Calculated properties

orthorhombic Ag2 Sn1 Te3 (space group Imm2) by r2SCAN+rVV10 => formation energy E_f of the most favorable swap defect between two different elements 1.06 eV
tetragonal Ag1 Te4 Y5 (space group I4/m) by r2SCAN+rVV10 => shear elastic modulus 34 GPa, E-modulus 86 GPa
hexagonal ordered Hf0.5Zr0.5 (space group P-6m2) by r2SCAN (remark: −1.25 eV on another face) => Ead of H using r²SCAN -0.80 eV
Fe2IrGa (space group F-43m), (210) surface by r2SCAN => γ_surf 2.1 J/m^2
Mg2Ag5Sn (space group P4/mmm), (112) surface by r2SCAN (remark: on (112), next to Ag and Mg) => r²SCAN co-adsorption energy of adjacent H2O fragments -0.62 eV
YZrN2 (space group R-3m) by r2SCAN => mean atomic volume 13 Å³/atom
monoclinic Cu2 Ge1 Hg1 S1 Se3 (space group Cm) by HSE06 => computed band gap 0.6 eV
tetragonal Ga2 S2 Te1 (space group I41md) by DD-r2SCANH with spin-orbit coupling => DD-r²SCANH direct–fundamental gap difference Eg,dir − Eg 0.03 eV
cubic Er2 Mg1 Se4 (100) (space group Fd-3m) by r2SCAN+rVV10 (remark: 4f levels left out) => electron affinity at the semilocal level 3.90 eV, ionization energy (IE) calculated with a semilocal XC functional 5.70 eV
D8m W5Si3 (112) by r2SCAN => E_vac − EF 4.4 eV
2H-MoS2 (space group P63/mmc) by r2SCAN+D4 => shear elastic modulus 38 GPa, E-modulus 92 GPa; vs experiment: Young's modulus = 330 GPa (suspended thin sheets, average)
tetragonal Ag8 Ba16 Ga1 O32 Sc7 (111) (space group I4/mmm) by r2SCAN => γ_surf 0.9 J/m^2